We ran CHGNet 0.3.0 (machine-learned potential) on β-PbO2 (space group P4_2/mnm, #136) (+1% biaxial strain in the (001) plane) and found that its E_strained − E_unstrained is 1.345 meV atom⁻¹ and its average of the two in-plane principal stresses (tension taken as positive) is 1.221 GPa.

When tetragonal ordered BaZn3.5Cd0.5 (space group P-4m2, #115) (+2% uniaxial strain along [110], other dimensions held) is calculated with SevenNet-0 (machine-learned potential), the E_strained − E_unstrained is 1.114 meV atom⁻¹ and the uniaxial stress (+ tensile, − compressive) is 0.746 GPa.

We ran PET-OMat-S (machine-learned potential) on monoclinic Mg2HgZnS4 (space group Cm, #8) (+3% biaxial strain in the (010) plane) and found that its E_strained − E_unstrained is 12.40 meV atom⁻¹ and its average of the two in-plane principal stresses (tension taken as positive) is 2.841 GPa.

We ran MACE-MPA-0 (machine-learned potential) on rhombohedral MgLa2ZrO6 (space group R-3, #148) (+1.5% biaxial strain in the (0001) plane, other dimensions held) and found that its E_strained − E_unstrained is 6.842 meV atom⁻¹ and its average of the two in-plane principal stresses (tension taken as positive) is 5.240 GPa.

When orthorhombic LaTiNO2 (space group I2_12_12_1, #24) (+2% biaxial strain in the (001) plane) is calculated with DFT (r2SCAN), the E_strained − E_unstrained is 11.45 meV atom⁻¹ and the average of the two in-plane principal stresses (tension taken as positive) is 7.525 GPa.

We ran vdW-DF3-opt1 on trigonal HgMg2S2Te (space group P3m1, #156) (+1% uniaxial strain along [0001], other dimensions held) and found that its E_strained − E_unstrained is 0.486 meV atom⁻¹ and its uniaxial stress (+ tensile, − compressive) is 0.760 GPa.

When SrPbGe2O6 (space group Fm-3m) (+1.5% uniaxial strain along [111]) is calculated with SevenNet-0 (machine-learned potential), the E_strained − E_unstrained is 2.294 meV atom⁻¹ and the uniaxial stress (+ tensile, − compressive) is 4.173 GPa.

We ran MACE-MPA-0 (machine-learned potential) on cubic ZrB12 (space group Fm-3m, #225) (-1% biaxial strain in the (001) plane) and found that its E_strained − E_unstrained is 1.887 meV atom⁻¹ and its average of the two in-plane principal stresses (tension taken as positive) is -3.898 GPa.